First-principles data

crystal  space group  system  theory  remark  calculated band gap [eV]
KScSe2  -  (11-20) film, about 14 Å thick (on the ordered crystal's own axes), with Rb for the outermost K  HSE06  -  2.38
Mg2Cd3S4Te  R3m  (11-20) surface, 8.3 Å film  HISS  -  2.86
ZrPtSSe3  Cm  sheet, 2 layers  HSE06+D3  -  0.99
NiCo2TiSi2  Pmn21, No. 31  (100) face, 3.6 Å film  HISS  -  0.26
Mo2Ti  P-3m1, No. 164  (0001) face, 8.3 Å film  r2SCAN+rVV10+SOC  -  0.00
MgHgI2  -  (11-20) film, about 8 Å thick (on the ordered crystal's own axes), with Cl for the outermost I  HISS  -  2.56
Au2BaGeS2Se2  P21212, No. 18  -  TASK  -  1.78
RuNbTa2  Fm-3m, No. 225  (110) face, 6.8 Å film  HISS+SOC  -  0.00
Ta2ScYN4O2  Cm, No. 8  -  HSE06  -  1.73
AlVO3  P21/m, No. 11  -  vdW-DF2  not the ground state  0.24
Zr3SSe5  Cm, No. 8  -  evGW0@r2SCAN  -  1.16
InCu  I4/m, No. 87  (100) face, 9.4 Å film  HSE06  -  0.00